PbOsO3 (space group Fd-3m)
functional: r2SCAN+rVV10
volume per atom: 13.7 Å^3/atom

Al₂₆InP₂₇ (space group No. 216)
functional: B3LYP
volume per atom: 21.2 Å^3/atom

NbMg₂N₃ (space group No. 36)
functional: r2SCAN
volume per atom: 13.2 Å^3/atom

Ag8Cd4TiSi3S16 (space group I-4m2)
functional: r2SCANh
volume per atom: 22.5 Å^3/atom

PdTa₂S₅ (space group No. 63)
functional: r2SCAN+rVV10
volume per atom: 20.6 Å^3/atom

OsIrSb₄C₆O₆F₂₆ (space group No. 1)
functional: r2SCAN+rVV10
volume per atom: 15.0 Å^3/atom

Y₂BaO₄ (space group No. 62)
functional: HSE06
volume per atom: 15.5 Å^3/atom

Ta₄SiC₂ (space group No. 194)
functional: r2SCAN
volume per atom: 13.7 Å^3/atom

CdMg₂S₃ (space group No. 43)
functional: r2SCAN
volume per atom: 23.4 Å^3/atom

Ag₂Pt₃Ba (space group No. 191)
functional: r2SCAN
volume per atom: 20.2 Å^3/atom

Zr₁₅LaO₃₂ (space group No. 1)
functional: PBE0
volume per atom: 12.0 Å^3/atom

SrP₃ (space group No. 12)
functional: r2SCAN
volume per atom: 22.6 Å^3/atom